| formula | space group | case | theory | remark | result |
|---|---|---|---|---|---|
| CdHg5STe5 | Cm | neutral H interstitial, 36-atom cell, from the pure elements | PET-OMAD-S (machine-learned potential) | - | defect formation energy 0.11 eV |
| TiTa5Nb2 | I4/mmm | - | GGA-PBEsol | - | electronic density of states near the Fermi level (within about 0.4 eV) 1.395 states/eV per atom |
| CsSr2O6I | R3, no. 146 | - | SevenNet-0 (machine-learned potential) | - | volume 18.4 Å3/atom |
| Ta2W3 | R-3m, no. 166 | (10-11)-oriented surface, 15.0 Å film | r2SCAN+SOC | doubtful: it includes the strain energy of another functional's geometry | surface energy 3.72 J m-2 |
| Li4OsH6 | R-3c | Re substituting for Os, 1 in 4 | DFT-LDA | - | calculated largest spacing between adjacent energy levels near the Fermi level 2.092 eV; calculated ε(lowest unoccupied) − ε(highest occupied) 0.000 eV |
| TiCuAl2 | R-3m, no. 166 | - | PET-OMAD-S (machine-learned potential) | - | formation energy per atom -0.07 eV/atom |
| Mo4GaGeC2 | P-6m2, no. 187 | (11-20)-oriented surface, 7.7 Å film | HSE06 hybrid DFT | - | E_vac − EF 4.21 eV |
| Nb8Ru | I4/mmm, no. 139 | (101)-oriented surface, 12.3 Å film | r2SCAN meta-GGA | - | average nearest-neighbor distance 2.683 Å; film thickness (nucleus to nucleus) 11.02 Å; minimum atomic pair distance r_min 2.570 Å |
| SrAgTeF | P4/nmm | Bi substituting for Te, 1 in 8 | GGA-PBEsol | - | substitutional energy 1.55 eV |
| Ta4VSi | Amm2, no. 38 | - | PET-OMat-S (machine-learned potential) | - | volume 16.6 Å3/atom |
| LaPd2Al4Si | P4/nmm | neutral Pd vacancy (8-fold site), 32-atom cell | GGA-PBEsol | - | electronic density of states near the Fermi level (within about 0.4 eV) 0.381 states/eV per atom |
| Mg2La3Al7 | R-3m, no. 166 | neutral lanthanum vacancy (20-fold site), 48-atom cell | r2SCAN meta-GGA | - | electronic density of states near the Fermi level (within about 0.4 eV) 0.378 states/eV per atom |